Simulation summary

Within isotropic Eliashberg theory in r2SCAN, L12 MgAl$_{3}$ (spin-orbit: if heavy) is found to have a T$_{c}$ (isotropic Migdal–Eliashberg) of 0.4 K.

Within linear response in r2SCAN, rhombohedral Sc1 Se2 Tb1 [R$\bar{3}$m] is found to have an electron-phonon coupling constant of 0.90.

Within r2SCANh, rhombohedral Ca6 Ga12 Hf6 La6 O48 Sb1 Sc1 [R$\bar{3}$] is found to have a volume per atom of 13.1 Å³/atom.

Within r2SCAN+rVV10, orthorhombic Cu5 K3 Se5 [C222$_{1}$] is found to have an E$_{form}$ of -0.57 eV atom⁻¹.

Within r2SCAN+rVV10, NaBi3 [P4/mmm] is found to have a volume per atom of 30.9 Å³/atom.

Within r²SCAN, tetragonal Ga1 Li1 Mg4 Si1 [P4/mmm] is found to have an E$_{form}$ of -0.18 eV atom⁻¹.

Within r²SCAN, trigonal Ga1 Mg6 Si2 [P$\bar{3}$m1] is found to have a theoretical E$_{g}$ of 0.00 eV.

Within r²SCAN, the (01$\bar{1}$2) surface plane of rhombohedral B1 Cu1 S2 [R3c] (remark: perhaps lowered by a distortion) is found to have a surface energy of 0.08 J/m^2.

Within a learned potential, on a structure that the potential relaxed and DFT didn't, trigonal Be2 Cu3 Ga1 [P$\bar{3}$m1] is found to have a volume after relaxation with a machine-learning interatomic potential instead of DFT of 10.90 Å³/atom, a MLFF formation energy E$_{form}$ of the MLFF-optimised structure without DFT re-optimisation of -0.049 eV atom⁻¹ and a MLP-predicted formation energy with respect to competing phases for a structure relaxed by the MLP only, without DFT of 75 meV atom⁻¹.

Within r2SCAN+rVV10, monoclinic Cs1 Ge1 Hg1 K1 Te4 [C2/c] is found to have a B$_{0}$ of 17 GPa.

Within HSE, hexagonal As1 Cd1 Cs1 [P6$_{3}$/mmc] is found to have a theoretical E$_{g}$ of 0.55 eV.

Within r²SCAN, hexagonal Be3 N1 [P6$_{3}$22] is found to have a magnetization M of 0.00 Bohr magnetons per atom.

rock-salt lanthanum bismuthide was studied in r2SCAN+rVV10, where its volume per atom equals 36.4 Å³/atom.

Within r2SCAN, from the optical spectrum, Ba2MoO4 [I4/mmm] is found to have a Drude plasma frequency of 2.22 eV.

hexagonal B1 Ni4 Pr1 [P6/mmm] was studied in r²SCAN, where its electron velocity at the Fermi level equals 4.02 10⁵ m/s.

The (0001) surface plane of rhombohedral As1 Ga1 Se1 Si1 [R3m] was studied in r2SCAN+rVV10, where its surface energy equals 0.13 J/m^2.

trigonal Mg2 N2 Ti1 [P$\bar{3}$m1] was studied in r2SCAN+rVV10, where its volume per atom equals 12.0 Å³/atom.

Within r2SCAN+rVV10, LiGe3N4 [Aea2] is found to have a density of 4.97 g/cc, a formation energy with respect to competing phases of 34 meV atom⁻¹ and a cohesive energy E$_{c}$ of 4.52 eV atom⁻¹.

hexagonal Li5 Pd4 Pt1 [P$\bar{6}$m2] was studied in GGA-PBEsol, where its smallest principal value of the phonon-limited resistivity tensor at 300 K with spin-orbit coupling (SOC) equals 3.02 μΩ cm, its maximum-to-minimum directional resistivity ratio including the spin-orbit interaction equals 4.13, its Ziman electron-phonon resistivity at 77 K with SOC equals 0.62 μΩ cm, its temperature coefficient of the phonon-limited resistivity at 300 K with spin-orbit coupling equals 0.369 % per K, its τ$_{Drude}$ (300 K, SOC) equals 31.7 fs and its PBEsol plasma energy including spin-orbit coupling equals 6.17 eV.

Within DD-RSH-CAM with spin-orbit coupling, GeSi3C4 [I-42m] is found to have a theoretical E$_{g}$ of 2.51 eV.

Within HSE, orthorhombic O1 Ra3 Si1 [Pnma] is found to have a theoretical E$_{g}$ of 0.79 eV.

Within r²SCAN, hexagonal O3 Sn1 Ti1 [P6$_{3}$22] is found to have an elastic shear modulus of 23 GPa and a Young modulus of 57 GPa.

Within r²SCAN, Mg4CrS5 [Cc] is found to have a B$_{0}$ of 80 GPa.

Within r²SCAN, monoclinic In3 Mg1 N6 Sn1 Y1 [P2$_{1}$] is found to have a volume per atom of 15.4 Å³/atom.